First-principles data

With PBEsol, we obtain for the Si_Ge defect in Ge (neutral) (remark: the host's gap nearly or wholly closes in this functional) a stretching force constant between Si and Ge (the 4 nearest Ge) of 6.7 eV/Å².